First-principles data

formula & space group & case & theory & shortest Ca–S bond length, q = 0 [Å] & Ca dopant offset from the lattice site at q = 0 [Å] \\
\hline
ordered ZnSe0.25S0.75 & P-43m & Ca_Zn defect, alloy with an ordered atomic arrangement & HSE & 2.61 & 0.10 \\